{"formula": "(0001) surface of β-Si3N4 with NH2 and NH coverages of 6.0 and 6.0 nm⁻²", "case": "Zr atom (in Cl2H2NZr; bonded to N and 2 Cl, and to 4 N of the surface) of the adsorbed product of the step N-ZrCl3* + NH3 → N-ZrCl2(NH2)* + HCl (earlier: ZrCl4 binds at N-H and loses Cl as HCl), θ = 0.67 nm⁻²", "xc": "PBEsol ΔSCF on r2SCAN+rVV10 geometries", "remark": "not checked against measurements; the product may have lower forms; less sure for a transition metal in a compound", "XPS chemical shift of Zr 3d5/2 vs. Zr bonded to 4 Cl in ZrCl4(g) [eV]": -4.38}